formula & space group & theory & result \\
\hline
C$_{4}$H$_{9}$NOS$_{2}$ & P$\bar{1}$ & r²SCAN + SOC & valence spin splitting 0.00 meV; valence spin splitting coefficient α 0.00 eV Å; conduction spin splitting 0.00 meV; conduction spin splitting coefficient α 0.00 eV Å \\
intermetallic MoCo$_{2}$Ru & Pmm2 & DFT-r2SCAN & field gradient Vzz (Mo) 2.24 ×10²¹ V/m²; field gradient's asymmetry (Mo) 0.90; quadrupole coupling size (Mo) 1.19 MHz; highest NQR line (Mo) 0.320 MHz; field gradient Vzz (Ru) 0.94 ×10²¹ V/m²; field gradient's asymmetry (Ru) 0.99 \\
MgAuF6 & C2/c & DFT-r2SCAN & formation energy -2.0 eV per atom \\
La$_{2}$NiRhSi$_{4}$ (lanthanum nickel rhodium silicide) & Amm2 & DFT-r2SCAN & hydrostatic bulk modulus 113 GPa \\
CsNaAl$_{2}$Cl$_{8}$ (cesium sodium aluminum chloride) & R$\bar{3}$ & r²SCAN+rVV10 shifted to the HSE06 gap & refractive index at long wavelengths 1.64; electronic permittivity 2.67; refractive index at 589 nm 1.65; birefringence at long wavelengths 0.004; birefringence at 589 nm 0.005; Abbe number 53 \\
intermetallic Sc$_{5}$Co$_{2}$Ir & I4/mcm & DFT-r2SCAN & states at the Fermi level per eV per atom of its element (Sc 3d) 0.60; states at the Fermi level per eV per atom of its element (Co 3d) 0.52; states at the Fermi level per eV per atom of its element (Ir 5d) 0.11 \\
intermetallic Li$_{2}$CdSn & F$\bar{4}$3m & DFT-r2SCAN & volume 19 Å³ per atom \\
Cu$_{3}$Co$_{3}$Te$_{2}$O$_{16}$ & P1 & r²SCAN+U & elastic constant (C11) 239 GPa; elastic constant (C12) 78.1 GPa; elastic constant (C13) 83.0 GPa; elastic constant (C22) 213 GPa; elastic constant (C23) 79.5 GPa; elastic constant (C33) 220 GPa \\
intermetallic La$_{12}$Rh$_{6}$Sn & Im$\bar{3}$ & DFT-r2SCAN & states at Fermi level with spin-orbit coupling 0.68 per eV per atom \\
intermetallic Ta$_{3}$WMn$_{8}$ & P1 & DFT-r2SCAN & states at Fermi level with spin-orbit coupling 0.84 per eV per atom; cohesive energy with spin-orbit coupling 4.69 eV/atom \\
intermetallic Nb$_{3}$CrMn$_{8}$ & Cm & DFT-r2SCAN & magnetisation 0.59 T; spin polarisation at Fermi level 16 % \\
intermetallic HfTi$_{3}$In$_{3}$ & P6$_{3}$/m & DFT-r2SCAN & states at the Fermi level per eV per atom of its element (Hf 5d) 0.57; states at the Fermi level per eV per atom of its element (Ti 3d) 0.57; states at the Fermi level per eV per atom of its element (In 5s) 0.008; states at the Fermi level per eV per atom of its element (In 5p) 0.11 \\
K$_{2}$YbCuCl$_{6}$ (potassium ytterbium copper chloride) & Fm$\bar{3}$m & r²SCAN+rVV10 & permittivity at 633 nm (ε1) 2.9; permittivity at 633 nm (ε2) 0.01 \\
C$_{12}$H$_{9}$GdN$_{2}$O$_{8}$ & Cc & r²SCAN+rVV10 & gap slope with pressure -25.2 meV/GPa; calculated gap slope with log volume 0.64 eV; calculated least direct gap slope with log volume 0.64 eV; log moment slope with log volume 0.00; hydrostatic bulk modulus 25.2 GPa \\
Rb2CuAlP2 & Ibam & r²SCAN+rVV10 & electrons per atom (filled shells, Rb 4p) 6.0; band centre from the valence band top (filled shells, Rb 4p) -12.64 eV; electrons per atom (filled shells, Cu 3d) 9.8; band centre from the valence band top (filled shells, Cu 3d) -2.26 eV; electrons per atom (filled shells, Al 3p) 1.9; electrons per atom (filled shells, P 3p) 4.4 \\
Na3Y2ScSe6 & C2/m & r²SCAN+rVV10 & mean Bader basin volume (Na) 9.4 Å³; mean Bader basin volume (Y) 14.9 Å³; mean Bader basin volume (Sc) 11.0 Å³; mean Bader basin volume (Se) 37.1 Å³ \\
PZT 75/25 (Pb$_{4}$Zr$_{3}$TiO$_{12}$) & Cm & DFT-r2SCAN & field gradient Vzz (Ti) 3.98 ×10²¹ V/m²; field gradient's asymmetry (Ti) 0.27; quadrupole coupling size (Ti) 23.7 MHz; highest NQR line (Ti) 5.05 MHz \\
CuP$_{3}$O$_{9}$ & P2$_{1}$2$_{1}$2$_{1}$ & DFT-r2SCAN & field gradient Vzz (Cu) 2.58 ×10²¹ V/m²; field gradient's asymmetry (Cu) 0.53; quadrupole coupling size (Cu) 13.7 MHz; highest NQR line (Cu) 7.19 MHz \\
Pt2Cu3Zn4 & C2/m & DFT-r2SCAN & unscreened plasma energy of free electrons 6.92 eV; least unscreened plasma energy over polarisations 5.88 eV; lowest plasmon 14.86 eV; plasmonic quality −ε1/ε2 at 633 nm 1.6; sunlight absorbed by an opaque piece 26 %; daylight through a 10 nm film 39 % \\
Ba$_{2}$ZnAl$_{4}$Ge$_{3}$ (barium zinc aluminum germanide) & P$\bar{4}$m2 & DFT-r2SCAN & formation energy -0.4 eV per atom \\
Ca2ScCrO6 & P21/c & r²SCAN+U shifted to the HSE06 gap & refractive index at 589 nm (nearly perpendicular to the ab plane) 3.14; refractive index at 589 nm (along b) 3.19; refractive index at 589 nm (at 8° from a) 3.53 \\
Hf$_{4}$SnSiC$_{2}$ & P$\bar{6}$m2 & DFT-r2SCAN & interband ε2 (3 eV) 14; interband ε2 (5 eV) 9.7 \\
intermetallic ZrTiPdAu & P4mm & DFT-r2SCAN & electrons per atom (filled shells, Zr 4d) 3.1; band centre from the Fermi level (filled shells, Zr 4d) -1.75 eV; electrons per atom (filled shells, Ti 3d) 2.8; band centre from the Fermi level (filled shells, Ti 3d) -1.38 eV; electrons per atom (filled shells, Pd 4d) 9.3; band centre from the Fermi level (filled shells, Pd 4d) -3.22 eV \\
CaVNiP$_{2}$ (calcium vanadium nickel phosphide) & I$\bar{4}$m2 & DFT-r2SCAN & interband ε2 (3 eV) 8.8; interband ε2 (5 eV) 9.8 \\
Ti5Mn4Ga & P4/mmm & DFT-r2SCAN & mean Bader charge (Ti) 1.13 e; mean Bader charge (Mn) -1.14 e; mean Bader charge (Ga) -1.06 e \\
hafnium pentatelluride (HfTe$_{5}$) & Cm & r²SCAN+rVV10 & mean Bader basin volume (Hf) 14.4 Å³; mean Bader basin volume (Te) 36.0 Å³ \\
intermetallic Ni$_{3}$RuAl$_{4}$ & P4/mmm & DFT-r2SCAN & permittivity at 633 nm (ε1) 0.43; permittivity at 633 nm (ε2) 14 \\
RbGdMgTe$_{3}$ (rubidium gadolinium magnesium telluride) & Cmcm & r²SCAN+rVV10 & electron density of states mass 19 m_e; effective density of conduction states at 300 K 2e+21 per cm³; distance to the next conduction band of its spin 0.00 eV; hole mass 0.68 m_e; hole density of states mass 1.1 m_e; effective density of valence states at 300 K 2.8e+19 per cm³ \\
intermetallic CaAu$_{5}$Al & I$\bar{4}$m2 & DFT-r2SCAN & interband ε2 (3 eV) 8.3; interband ε2 (5 eV) 5.4 \\
YRuBN & P4/nmm & DFT-r2SCAN & calculated band gap 0.0 eV \\
intermetallic Sc$_{5}$Rh$_{6}$In & Cmmm & DFT-r2SCAN & formation energy -1.0 eV per atom \\
Y3Ni2Si4 & C2/m & DFT-r2SCAN & nearest neighbours (Ni–Si) 2.21 Å; nearest neighbours (Y–Ni) 3.01 Å; nearest neighbours (Y–Si) 3.01 Å \\